First-principles data

Crystal  Space group  System  expt.  Method  Remark  Result
MoSeTe  P63mc, hexagonal  -  -  GW (G0W0@PBE)  -  computed band-gap energy 0.9 eV
TaVMoSi6  P2  +2.4% biaxial strain in the (001) plane  -  DFT (PBE)  -  N(E) within ~0.2 eV of EF 0.456 states/eV per atom; elastic strain energy 20.79 meV/atom; average in-plane stress (tensile positive) 9.709 GPa
Mg3CdZn2O6  P3m1, trigonal  at 2.5 GPa  -  HSE06@PBE  -  computed minimum direct energy gap 3.334 eV
Sn5Se2Te3  R-3m  -  -  DFT (r2SCAN)  -  unit-cell parameter a 4.408 Å; lattice parameter c 53.81 Å; density 6.240 g/cm^3; ⟨dNN⟩ 3.099 Å; shortest Te nearest-neighbour distance 3.164 Å; maximum first-shell bond length around tellurium 3.172 Å
BaSrTiPbO6  Pmm2, orthorhombic  -  -  DFT (r2SCAN)  -  computed band-gap energy 1.7 eV
Na2NiTiO4  P2/m, monoclinic  -  -  hybrid DFT (HSE06)  -  computed band-gap energy 2.9 eV
ErPt2Si2  I4/mmm  -  ErPt2Si2 (CuBe2Ge2 type, P4/nmm): ordered moment 8.25 μB (for Er, Mössbauer spectroscopy)  r2SCAN+D3(BJ)-ATM  -  N(E) within ~0.2 eV of EF 0.861 states/eV per atom; spin polarisation in the vicinity of the Fermi level -33.43 %; maximum local spin moment 2.847 μ_B
Fe2PtPdNi8  Pm, monoclinic  -1.5% uniaxial strain along [001]  -  DFT (PBE)  -  volume per atom 12 Å^3/atom
B2NP  R3m  -2% biaxial strain in the (0001) plane  -  B3LYP  -  computed minimum direct energy gap 2.925 eV
MgSiO3  C2/m, monoclinic  -  MgSiO3 (akimotoite): bulk modulus 212 GPa (adiabatic)  DFT (PBE)  -  K0 116 GPa
InGaO2  P63/mmc  -  -  DFT (LDA)  doubtful: it includes the strain energy of another functional's geometry  energy difference ΔE with respect to the R3m phase -247.6 meV/atom
Mg2CdIn2SiO8  Cm, monoclinic  -1.6% biaxial strain in the (001) plane  -  DFT (r2SCAN)  -  maximum first-shell bond length around silicon 1.788 Å; perpendicular strain ε⊥ along the (001) normal 2.001 %
Pb3NAs  Pnma, orthorhombic  -  -  PET-OMat-S (machine-learned potential)  doubtful: it relaxed to a cell whose proportions differ from the given one's by over 8%  lowest optical phonon frequency at Γ (imaginary shown as negative) -174.4 1/cm
In6Se7  P21/m  -  -  PET-OMAD-S (machine-learned potential)  -  G_Hill 16.89 GPa; isotropic Young's modulus in the Voigt–Reuss–Hill (VRH) scheme 44.06 GPa; VRH Poisson's ratio 0.304; isotropic aggregate VP 3.093 km s⁻¹; transverse acoustic velocity vT in polycrystalline form 1.642 km s⁻¹; θD from the mean sound velocity 186.1 K
Hf3AlC2 MAX phase  -  -  -  MACE-MPA-0 (machine-learned potential)  -  volume per atom 15 Å^3/atom
Cs2NaYCl6  P4/mmm, tetragonal  at 8 GPa  -  DFT (PBEsol)  doubtful  harmonic mean of the directional hole effective masses 2.273 m_0
ordered Hg0.375Zn0.625S  Pm, monoclinic  +3% uniaxial strain along [010]  -  DFT (LDA)  -  average electron effective mass 0.10 m_0
InGa2As2Bi  P3m1, trigonal  on the lattice of InGa2As2Sb  -  WC  -  N(E) within ~0.2 eV of EF 0.159 states/eV per atom
ordered Si0.5Ge0.5O2  Cmmm, orthorhombic  -  -  HSE06@PBE  -  computed band-gap energy 5.0 eV
HfTa2C2Si  P-3m1, trigonal  at 2.5 GPa  -  vdW-DF-cx  -  N(E) within ~0.2 eV of EF 0.581 states/eV per atom
ordered Ba0.5Ca0.5TiO3  P4mm, tetragonal  -  -  DFT (LDA)  doubtful: it includes the strain energy of another functional's geometry  E_form -3.4 eV/atom
ordered Al0.25In0.75N  Imm2, orthorhombic  -  -  PBE+D3(BJ)  -  volume per atom 14 Å^3/atom
ordered AlP0.5As0.25Sb0.25  Pmm2, orthorhombic  -  -  DFT (PBEsol)  -  E_form -0.4 eV/atom
Al7P6As  Cm, monoclinic  -  -  PBE0  -  computed minimum direct energy gap 3.173 eV